When Ga3Rb (space group #119) is calculated with DFT (r2SCAN), the vibrational contribution to the free energy at 50 K is 22 meV/atom, the vibrational contribution to the free energy at 100 K is 16 meV/atom, the vibrational contribution to the free energy at 200 K is -11 meV/atom, the vibrational contribution to the free energy at 298 K is -48 meV/atom, the vibrational contribution to the free energy at 600 K is -208 meV/atom and the vibrational contribution to the free energy at 1000 K is -479 meV/atom.
We ran DFT (r2SCAN) on AlLu3O6 (space group #36) and found that its vibrational contribution to the free energy at 50 K is 67 meV/atom, its vibrational contribution to the free energy at 100 K is 65 meV/atom, its vibrational contribution to the free energy at 200 K is 55 meV/atom, its vibrational contribution to the free energy at 298 K is 39 meV/atom, its vibrational contribution to the free energy at 600 K is -49 meV/atom and its vibrational contribution to the free energy at 1000 K is -221 meV/atom.
When ordered KI0.5Br0.5 (space group #166) is calculated with r²SCAN+rVV10, the vibrational contribution to the free energy at 50 K is 14 meV/atom, the vibrational contribution to the free energy at 100 K is 5 meV/atom, the vibrational contribution to the free energy at 200 K is -28 meV/atom, the vibrational contribution to the free energy at 298 K is -73 meV/atom, the vibrational contribution to the free energy at 600 K is -257 meV/atom and the vibrational contribution to the free energy at 1000 K is -560 meV/atom.
We ran r²SCAN+U+rVV10 on F2MnO6S2 (space group #147) and found that its vibrational contribution to the free energy at 50 K is 90 meV/atom, its vibrational contribution to the free energy at 100 K is 88 meV/atom, its vibrational contribution to the free energy at 200 K is 77 meV/atom, its vibrational contribution to the free energy at 298 K is 59 meV/atom, its vibrational contribution to the free energy at 600 K is -27 meV/atom and its vibrational contribution to the free energy at 1000 K is -193 meV/atom.
When glaserite-type FeNa3O8P2 is calculated with r²SCAN+U, the vibrational contribution to the free energy at 50 K is 80 meV/atom, the vibrational contribution to the free energy at 100 K is 79 meV/atom, the vibrational contribution to the free energy at 200 K is 70 meV/atom, the vibrational contribution to the free energy at 298 K is 54 meV/atom, the vibrational contribution to the free energy at 600 K is -29 meV/atom and the vibrational contribution to the free energy at 1000 K is -191 meV/atom.
When YIn(BO3)2 (space group R-3) is calculated with DFT (r2SCAN), the vibrational contribution to the free energy at 50 K is 95 meV/atom, the vibrational contribution to the free energy at 100 K is 94 meV/atom, the vibrational contribution to the free energy at 200 K is 87 meV/atom, the vibrational contribution to the free energy at 298 K is 73 meV/atom, the vibrational contribution to the free energy at 600 K is 1 meV/atom and the vibrational contribution to the free energy at 1000 K is -146 meV/atom.
When BaMg(CO3)2 (space group R-3c) is calculated with DFT (r2SCAN), the vibrational contribution to the free energy at 50 K is 101 meV/atom, the vibrational contribution to the free energy at 100 K is 99 meV/atom, the vibrational contribution to the free energy at 200 K is 88 meV/atom, the vibrational contribution to the free energy at 298 K is 71 meV/atom, the vibrational contribution to the free energy at 600 K is -11 meV/atom and the vibrational contribution to the free energy at 1000 K is -169 meV/atom.
When O6PtSr2Zn (space group #148) is calculated with DFT (r2SCAN), the vibrational contribution to the free energy at 50 K is 52 meV/atom, the vibrational contribution to the free energy at 100 K is 49 meV/atom, the vibrational contribution to the free energy at 200 K is 36 meV/atom, the vibrational contribution to the free energy at 298 K is 14 meV/atom, the vibrational contribution to the free energy at 600 K is -92 meV/atom and the vibrational contribution to the free energy at 1000 K is -289 meV/atom.
We ran DFT (r2SCAN) on zinc-blende InN and found that its vibrational contribution to the free energy at 50 K is 62 meV/atom, its vibrational contribution to the free energy at 100 K is 59 meV/atom, its vibrational contribution to the free energy at 200 K is 47 meV/atom, its vibrational contribution to the free energy at 298 K is 28 meV/atom, its vibrational contribution to the free energy at 600 K is -68 meV/atom and its vibrational contribution to the free energy at 1000 K is -252 meV/atom.
We ran r²SCAN+U on GaMnO5Sr2 (space group #46) and found that its vibrational contribution to the free energy at 50 K is 58 meV/atom, its vibrational contribution to the free energy at 100 K is 56 meV/atom, its vibrational contribution to the free energy at 200 K is 46 meV/atom, its vibrational contribution to the free energy at 298 K is 27 meV/atom, its vibrational contribution to the free energy at 600 K is -69 meV/atom and its vibrational contribution to the free energy at 1000 K is -252 meV/atom.
When BaO7Te2Zn (space group #40) is calculated with DFT (r2SCAN), the vibrational contribution to the free energy at 50 K is 63 meV/atom, the vibrational contribution to the free energy at 100 K is 61 meV/atom, the vibrational contribution to the free energy at 200 K is 50 meV/atom, the vibrational contribution to the free energy at 298 K is 31 meV/atom, the vibrational contribution to the free energy at 600 K is -64 meV/atom and the vibrational contribution to the free energy at 1000 K is -245 meV/atom.
When MnTi2O5 (space group C2/c) is calculated with r²SCAN+U, the vibrational contribution to the free energy at 50 K is 68 meV/atom, the vibrational contribution to the free energy at 100 K is 67 meV/atom, the vibrational contribution to the free energy at 200 K is 60 meV/atom, the vibrational contribution to the free energy at 298 K is 45 meV/atom, the vibrational contribution to the free energy at 600 K is -35 meV/atom and the vibrational contribution to the free energy at 1000 K is -197 meV/atom.
We ran DFT (r2SCAN) on Pd2NbAl (space group P4/mmm) and found that its vibrational contribution to the free energy at 50 K is 33 meV/atom, its vibrational contribution to the free energy at 100 K is 30 meV/atom, its vibrational contribution to the free energy at 200 K is 13 meV/atom, its vibrational contribution to the free energy at 298 K is -15 meV/atom, its vibrational contribution to the free energy at 600 K is -144 meV/atom and its vibrational contribution to the free energy at 1000 K is -374 meV/atom.
When Ti4Ni2O (space group Fd-3m) is calculated with DFT (r2SCAN), the vibrational contribution to the free energy at 50 K is 46 meV/atom, the vibrational contribution to the free energy at 100 K is 44 meV/atom, the vibrational contribution to the free energy at 200 K is 33 meV/atom, the vibrational contribution to the free energy at 298 K is 12 meV/atom, the vibrational contribution to the free energy at 600 K is -92 meV/atom and the vibrational contribution to the free energy at 1000 K is -288 meV/atom.
We ran DFT (r2SCAN) on BaCuO2 (space group #63) and found that its vibrational contribution to the free energy at 50 K is 47 meV/atom, its vibrational contribution to the free energy at 100 K is 44 meV/atom, its vibrational contribution to the free energy at 200 K is 30 meV/atom, its vibrational contribution to the free energy at 298 K is 7 meV/atom, its vibrational contribution to the free energy at 600 K is -105 meV/atom and its vibrational contribution to the free energy at 1000 K is -310 meV/atom.
We ran r²SCAN+rVV10 on C2HK5N4 (space group P4/ncc) and found that its vibrational contribution to the free energy at 50 K is 76 meV/atom, its vibrational contribution to the free energy at 100 K is 73 meV/atom, its vibrational contribution to the free energy at 200 K is 59 meV/atom, its vibrational contribution to the free energy at 298 K is 35 meV/atom, its vibrational contribution to the free energy at 600 K is -71 meV/atom and its vibrational contribution to the free energy at 1000 K is -265 meV/atom.
When Ga2ZrI6 (space group R-3) is calculated with r²SCAN+rVV10, the vibrational contribution to the free energy at 50 K is 13 meV/atom, the vibrational contribution to the free energy at 100 K is 3 meV/atom, the vibrational contribution to the free energy at 200 K is -32 meV/atom, the vibrational contribution to the free energy at 298 K is -79 meV/atom, the vibrational contribution to the free energy at 600 K is -269 meV/atom and the vibrational contribution to the free energy at 1000 K is -581 meV/atom.
When AlLi3N2 (space group #206) is calculated with DFT (r2SCAN), the vibrational contribution to the free energy at 50 K is 89 meV/atom, the vibrational contribution to the free energy at 100 K is 88 meV/atom, the vibrational contribution to the free energy at 200 K is 85 meV/atom, the vibrational contribution to the free energy at 298 K is 77 meV/atom, the vibrational contribution to the free energy at 600 K is 20 meV/atom and the vibrational contribution to the free energy at 1000 K is -108 meV/atom.
We ran r²SCAN+U on hexagonal perovskite Cl3NiRb and found that its vibrational contribution to the free energy at 50 K is 26 meV/atom, its vibrational contribution to the free energy at 100 K is 20 meV/atom, its vibrational contribution to the free energy at 200 K is -4 meV/atom, its vibrational contribution to the free energy at 298 K is -39 meV/atom, its vibrational contribution to the free energy at 600 K is -191 meV/atom and its vibrational contribution to the free energy at 1000 K is -451 meV/atom.
When YOs2Si2 (space group I4/mmm) is calculated with DFT (r2SCAN), the vibrational contribution to the free energy at 50 K is 43 meV/atom, the vibrational contribution to the free energy at 100 K is 40 meV/atom, the vibrational contribution to the free energy at 200 K is 25 meV/atom, the vibrational contribution to the free energy at 298 K is 0.0 meV/atom, the vibrational contribution to the free energy at 600 K is -116 meV/atom and the vibrational contribution to the free energy at 1000 K is -328 meV/atom.
We ran DFT (r2SCAN) on MgO5Se2 (space group #60) and found that its vibrational contribution to the free energy at 50 K is 69 meV/atom, its vibrational contribution to the free energy at 100 K is 67 meV/atom, its vibrational contribution to the free energy at 200 K is 57 meV/atom, its vibrational contribution to the free energy at 298 K is 40 meV/atom, its vibrational contribution to the free energy at 600 K is -48 meV/atom and its vibrational contribution to the free energy at 1000 K is -220 meV/atom.
We ran DFT (r2SCAN) on Ca2N3W (space group #2) and found that its vibrational contribution to the free energy at 50 K is 62 meV/atom, its vibrational contribution to the free energy at 100 K is 60 meV/atom, its vibrational contribution to the free energy at 200 K is 48 meV/atom, its vibrational contribution to the free energy at 298 K is 29 meV/atom, its vibrational contribution to the free energy at 600 K is -68 meV/atom and its vibrational contribution to the free energy at 1000 K is -252 meV/atom.
When Sr2NiSbO6 (space group I4/m) is calculated with r²SCAN+U, the vibrational contribution to the free energy at 50 K is 58 meV/atom, the vibrational contribution to the free energy at 100 K is 56 meV/atom, the vibrational contribution to the free energy at 200 K is 46 meV/atom, the vibrational contribution to the free energy at 298 K is 27 meV/atom, the vibrational contribution to the free energy at 600 K is -67 meV/atom and the vibrational contribution to the free energy at 1000 K is -250 meV/atom.
When double perovskite Ca2FeOsO6 (space group P21/c) is calculated with r²SCAN+U, the vibrational contribution to the free energy at 50 K is 63 meV/atom, the vibrational contribution to the free energy at 100 K is 62 meV/atom, the vibrational contribution to the free energy at 200 K is 53 meV/atom, the vibrational contribution to the free energy at 298 K is 37 meV/atom, the vibrational contribution to the free energy at 600 K is -50 meV/atom and the vibrational contribution to the free energy at 1000 K is -221 meV/atom.
We ran DFT (r2SCAN) on C2CaO4 (space group #53) and found that its vibrational contribution to the free energy at 50 K is 110 meV/atom, its vibrational contribution to the free energy at 100 K is 109 meV/atom, its vibrational contribution to the free energy at 200 K is 100 meV/atom, its vibrational contribution to the free energy at 298 K is 85 meV/atom, its vibrational contribution to the free energy at 600 K is 10 meV/atom and its vibrational contribution to the free energy at 1000 K is -138 meV/atom.
When MnSnTeO6 (space group P-31c) is calculated with r²SCAN+U, the vibrational contribution to the free energy at 50 K is 71 meV/atom, the vibrational contribution to the free energy at 100 K is 69 meV/atom, the vibrational contribution to the free energy at 200 K is 61 meV/atom, the vibrational contribution to the free energy at 298 K is 46 meV/atom, the vibrational contribution to the free energy at 600 K is -36 meV/atom and the vibrational contribution to the free energy at 1000 K is -199 meV/atom.
When Ge2O7ScY (space group #5) is calculated with DFT (r2SCAN), the vibrational contribution to the free energy at 50 K is 72 meV/atom, the vibrational contribution to the free energy at 100 K is 71 meV/atom, the vibrational contribution to the free energy at 200 K is 62 meV/atom, the vibrational contribution to the free energy at 298 K is 46 meV/atom, the vibrational contribution to the free energy at 600 K is -37 meV/atom and the vibrational contribution to the free energy at 1000 K is -203 meV/atom.
We ran DFT (r2SCAN) on ThCr2Si2-type As2BaNi2 and found that its vibrational contribution to the free energy at 50 K is 25 meV/atom, its vibrational contribution to the free energy at 100 K is 20 meV/atom, its vibrational contribution to the free energy at 200 K is -4 meV/atom, its vibrational contribution to the free energy at 298 K is -39 meV/atom, its vibrational contribution to the free energy at 600 K is -191 meV/atom and its vibrational contribution to the free energy at 1000 K is -451 meV/atom.
When CaZrS3 (space group Pnma) is calculated with DFT (r2SCAN), the vibrational contribution to the free energy at 50 K is 39 meV/atom, the vibrational contribution to the free energy at 100 K is 36 meV/atom, the vibrational contribution to the free energy at 200 K is 22 meV/atom, the vibrational contribution to the free energy at 298 K is -2 meV/atom, the vibrational contribution to the free energy at 600 K is -119 meV/atom and the vibrational contribution to the free energy at 1000 K is -332 meV/atom.
We ran DFT (r2SCAN) on B2InO6Sc (space group #148) and found that its vibrational contribution to the free energy at 50 K is 99 meV/atom, its vibrational contribution to the free energy at 100 K is 98 meV/atom, its vibrational contribution to the free energy at 200 K is 92 meV/atom, its vibrational contribution to the free energy at 298 K is 80 meV/atom, its vibrational contribution to the free energy at 600 K is 14 meV/atom and its vibrational contribution to the free energy at 1000 K is -125 meV/atom.
We ran r²SCAN+rVV10 on PS2ScSe2 (space group #2) and found that its vibrational contribution to the free energy at 50 K is 42 meV/atom, its vibrational contribution to the free energy at 100 K is 38 meV/atom, its vibrational contribution to the free energy at 200 K is 22 meV/atom, its vibrational contribution to the free energy at 298 K is -4 meV/atom, its vibrational contribution to the free energy at 600 K is -125 meV/atom and its vibrational contribution to the free energy at 1000 K is -344 meV/atom.
We ran DFT (r2SCAN) on CuGa5O8 (space group #216) and found that its vibrational contribution to the free energy at 50 K is 67 meV/atom, its vibrational contribution to the free energy at 100 K is 65 meV/atom, its vibrational contribution to the free energy at 200 K is 57 meV/atom, its vibrational contribution to the free energy at 298 K is 41 meV/atom, its vibrational contribution to the free energy at 600 K is -42 meV/atom and its vibrational contribution to the free energy at 1000 K is -209 meV/atom.